Au2ThRb2Te4 (No. 12) by r²SCAN (remark: doubtful) → one-third of the trace of the high-frequency dielectric tensor 6.566, mean long-wavelength refractive index 2.562
Ag5Pd (No. 65), +1.6% biaxial strain in the (100) plane by r²SCAN → calculated band gap Eg 0.00 eV